When a film of trigonal Pd<sub>3</sub>P<sub>2</sub>S<sub>8</sub>(0001) on rhombohedral Sb<sub>2</sub>Te<sub>3</sub>(0001) is calculated with r2SCAN+rVV10 with HSE06 band edges, the valence-band offset (Pd<sub>3</sub>P<sub>2</sub>S<sub>8</sub> minus Sb<sub>2</sub>Te<sub>3</sub>) is -2.12 eV and the conduction-band offset (Pd<sub>3</sub>P<sub>2</sub>S<sub>8</sub> minus Sb<sub>2</sub>Te<sub>3</sub>) is 0.196 eV.